Computed values

r2SCAN with half a core hole run on a-InGaZnO₄ model prepared by cooling at 3 K/ps, O atom (neighbours Ga at 1.80 Å (which has 4 O), Zn at 1.92 Å (4 O), In at 2.09 Å (6 O)), defect-free, melt-quenched sample 2, broadened by 1 eV, energy scale aligned to the experimental peak of ZnO (remark: not checked against measurements; a learned potential made the glass) finished: σ_peak (O K-edge absorption, 1st of 3 peaks) = 0.89 Mb, maximum cross-section σ_max of O K-edge absorption peak 2 of 3 = 1.10 Mb, O K-edge absorption cross section at the 3rd of 3 peaks = 0.53 Mb